Computed values

When AgAl$_2$Ni [R3m] (biaxial ε$_∥$ = +3%, (0001) plane) is calculated with PW91 (remark: doubtful), the energy difference ΔE with respect to the unstrained lattice is 14.56 meV atom⁻¹.
We ran DFT-PBE on ordered Cd$_{0.5}$Zn$_{0.5}$Se$_{0.5}$Te$_{0.5}$ [R3m] (biaxial ε$_∥$ = +2.4%, (10$\bar{1}$0) plane) and found that its energy difference ΔE with respect to the unstrained lattice is 7.205 meV atom⁻¹ and its half-trace of the in-plane stress tensor (compression negative) is 1.615 GPa.
When fluorite-type lead fluoride (+3% [110]/[001] shear strain) is calculated with DFT-PBE, the energy difference ΔE with respect to the unstrained lattice is 1.020 meV atom⁻¹ and the τ$_{shear}$ is 0.603 GPa.
When Ca2TiSiO6 [Fm-3m] (+1.5% biaxial strain in the (001) plane) is calculated with DFT-PBEsol, the energy difference ΔE with respect to the unstrained lattice is 5.555 meV atom⁻¹ and the half-trace of the in-plane stress tensor (compression negative) is 5.740 GPa.
When ordered GaSe$_{0.5}$S$_{0.5}$ [P$\bar{6}$m2] (biaxial ε$_∥$ = -0.5%, (0001) plane) is calculated with PET-OMat-S+D3(BJ) (machine-learned potential), the energy difference ΔE with respect to the unstrained lattice is 0.481 meV atom⁻¹ and the half-trace of the in-plane stress tensor (compression negative) is -0.665 GPa.
We ran MACE-MPA-0 (machine-learned potential) on MgO$_2$Sn [P2$_1$/m] (ε_[010] = +0.5%, uniaxial) and found that its energy difference ΔE with respect to the unstrained lattice is 0.055 meV atom⁻¹ and its uniaxial stress (+ tensile, − compressive) is 0.207 GPa.
We ran MACE-MPA-0 (machine-learned potential) on ordered Si$_{0.5}$Ge$_{0.3}$Sn$_{0.2}$ [R3m] (biaxial ε$_∥$ = +0.75%, (0001) plane) and found that its energy difference ΔE with respect to the unstrained lattice is 1.104 meV atom⁻¹ and its half-trace of the in-plane stress tensor (compression negative) is 0.979 GPa.
We ran DFT-PBEsol on Ga5AlN6 [P3m1] (+2.4% biaxial strain in the (0001) plane) and found that its energy difference ΔE with respect to the unstrained lattice is 16.38 meV atom⁻¹ and its half-trace of the in-plane stress tensor (compression negative) is 9.514 GPa.
When Mg$_2$O$_8$Pt$_3$ [R$\bar{3}$m] (biaxial ε$_∥$ = +1%, (10$\bar{1}$0) plane) is calculated with MACE-MPA-0 (machine-learned potential), the energy difference ΔE with respect to the unstrained lattice is 1.562 meV atom⁻¹ and the half-trace of the in-plane stress tensor (compression negative) is 2.061 GPa.
We ran PET-OMAD-S (machine-learned potential) on AsBiK$_4$Zn [R3m] (biaxial ε$_∥$ = +1%, (10$\bar{1}$0) plane) and found that its energy difference ΔE with respect to the unstrained lattice is 0.645 meV atom⁻¹ and its half-trace of the in-plane stress tensor (compression negative) is 0.264 GPa.
When S$_4$SnW [Imma] (biaxial ε$_∥$ = +1%, (001) plane) is calculated with PET-OMAD-S (machine-learned potential), the energy difference ΔE with respect to the unstrained lattice is 1.013 meV atom⁻¹ and the half-trace of the in-plane stress tensor (compression negative) is 0.722 GPa.
We ran DFT-PBE on epsilon-Ag$_3$Sn [Pmmn] (biaxial ε$_∥$ = +4.5%, (010) plane) (remark: doubtful) and found that its energy difference ΔE with respect to the unstrained lattice is 28.76 meV atom⁻¹.
When 2H-tungsten diselenide [P6$_3$/mmc] ((0001) biaxial strain, ε$_∥$ = +1.6%, ε$_⊥$ = 0) is calculated with PBE+D3(BJ), the energy difference ΔE with respect to the unstrained lattice is 7.111 meV atom⁻¹ and the half-trace of the in-plane stress tensor (compression negative) is 3.557 GPa.
We ran SevenNet-0 (machine-learned potential) on cubic tin telluride ((001) biaxial strain, ε$_∥$ = +3%, ε$_⊥$ = 0) and found that its energy difference ΔE with respect to the unstrained lattice is 20.34 meV atom⁻¹ and its half-trace of the in-plane stress tensor (compression negative) is 3.040 GPa.
We ran PET-OMAD-S+D3(BJ) (machine-learned potential) on TaVO5 [P21/m] (+3.6% biaxial strain in the (001) plane, other dimensions held) and found that its energy difference ΔE with respect to the unstrained lattice is 26.88 meV atom⁻¹ and its half-trace of the in-plane stress tensor (compression negative) is 9.450 GPa.
We ran DFT-PBEsol on ordered Hf$_{0.5}$Ti$_{0.5}$O$_2$ [P2$_1$/m] (+3.6% [010] uniaxial strain, lateral dimensions fixed) and found that its energy difference ΔE with respect to the unstrained lattice is 9.789 meV atom⁻¹ and its uniaxial stress (+ tensile, − compressive) is 8.304 GPa.
When 2H-SiC [P63mc] (+1.5% biaxial strain in the (0001) plane) is calculated with EDIP (force field), the energy difference ΔE with respect to the unstrained lattice is 7.241 meV atom⁻¹ and the half-trace of the in-plane stress tensor (compression negative) is 7.327 GPa.
We ran MACE-MPA-0 (machine-learned potential) on a nanosheet of SeTeW (under an in-plane biaxial strain of +1.2%) and found that its energy difference ΔE with respect to the unstrained lattice is 4.250 meV atom⁻¹ and its avg. in-plane σ$_{2D}$ (tension > 0) is 1.636 N/m.
We ran PET-OMat-S (machine-learned potential) on Ge4Si [Imma] (-3% biaxial strain in the (001) plane) and found that its energy difference ΔE with respect to the unstrained lattice is 16.45 meV atom⁻¹ and its half-trace of the in-plane stress tensor (compression negative) is -3.956 GPa.
We ran PET-OMat-S+D3(BJ) (machine-learned potential) on Lu$_2$MnS$_4$ thiospinel (ε_[110] = +1%, uniaxial) and found that its energy difference ΔE with respect to the unstrained lattice is 0.481 meV atom⁻¹ and its uniaxial stress (+ tensile, − compressive) is 0.684 GPa.
When a nanosheet of NbSSe (under an in-plane biaxial strain of +1.5%) is calculated with SevenNet-0 (machine-learned potential), the energy difference ΔE with respect to the unstrained lattice is 4.991 meV atom⁻¹ and the avg. in-plane σ$_{2D}$ (tension > 0) is 1.548 N/m.
We ran MEAM (force field) on face-centered cubic iridium (biaxial ε$_∥$ = -0.75%, (111) plane) and found that its energy difference ΔE with respect to the unstrained lattice is 4.218 meV atom⁻¹ and its half-trace of the in-plane stress tensor (compression negative) is -6.494 GPa.
When ordered PbSe$_{0.25}$Te$_{0.75}$ [R$\bar{3}$m] (+3% [11$\bar{2}$0] uniaxial strain, lateral dimensions fixed) is calculated with GFN1-xTB (tight binding), the energy difference ΔE with respect to the unstrained lattice is 12.82 meV atom⁻¹ and the uniaxial stress (+ tensile, − compressive) is 4.630 GPa.
When ordered Ba$_{0.5}$Sr$_{0.5}$TiO$_3$ [Pm] (ε_[100] = -3%, uniaxial) is calculated with rigid-ion Morse (force field) (remark: doubtful), the energy difference ΔE with respect to the unstrained lattice is 5.658 meV atom⁻¹ and the uniaxial stress (+ tensile, − compressive) is -5.003 GPa.
When Co$_2$Fe$_3$Pd$_5$ [C2/m] (biaxial ε$_∥$ = +1.6%, (100) plane) is calculated with SevenNet-l3i5 (machine-learned potential), the energy difference ΔE with respect to the unstrained lattice is 6.081 meV atom⁻¹ and the half-trace of the in-plane stress tensor (compression negative) is 4.343 GPa.
When Al$_6$TaTi [P4/mmm] (biaxial ε$_∥$ = -1%, (001) plane) is calculated with EAM (force field), the energy difference ΔE with respect to the unstrained lattice is 0.609 meV atom⁻¹ and the half-trace of the in-plane stress tensor (compression negative) is -0.592 GPa.
We ran DFT-PBE on Mn$_2$NiO$_6$Sn [R3] ((0001) biaxial strain, ε$_∥$ = +3%, ε$_⊥$ = 0) (remark: doubtful) and found that its energy difference ΔE with respect to the unstrained lattice is 22.32 meV atom⁻¹.
When ordered Sc$_{0.75}$Al$_{0.25}$N [Cmmm] (biaxial ε$_∥$ = +1.6%, (001) plane) is calculated with DFT-PBEsol, the energy difference ΔE with respect to the unstrained lattice is 7.583 meV atom⁻¹ and the half-trace of the in-plane stress tensor (compression negative) is 7.358 GPa.
We ran SevenNet-0 (machine-learned potential) on Mg2Zn3O5 [Imm2] (-3% biaxial strain in the (010) plane) and found that its energy difference ΔE with respect to the unstrained lattice is 14.47 meV atom⁻¹ and its half-trace of the in-plane stress tensor (compression negative) is -6.192 GPa.
When ordered GaTe$_{0.5}$Se$_{0.5}$ [P$\bar{6}$m2] (biaxial ε$_∥$ = -3%, (0001) plane) is calculated with PET-OMat-S+D3(BJ) (machine-learned potential), the energy difference ΔE with respect to the unstrained lattice is 15.61 meV atom⁻¹ and the half-trace of the in-plane stress tensor (compression negative) is -3.231 GPa.
We ran MACE-MPA-0 (machine-learned potential) on ordered Ta$_{0.5}$Nb$_{1.5}$AsBi [Pmm2] (+4.5% [001] uniaxial strain, lateral dimensions fixed) and found that its energy difference ΔE with respect to the unstrained lattice is 17.76 meV atom⁻¹ and its uniaxial stress (+ tensile, − compressive) is 5.861 GPa.
When Hf3ZrO8 [Pmm2] (+1.5% biaxial strain in the (100) plane) is calculated with PET-OMAD-S+D3(BJ) (machine-learned potential), the energy difference ΔE with respect to the unstrained lattice is 4.518 meV atom⁻¹ and the half-trace of the in-plane stress tensor (compression negative) is 4.333 GPa.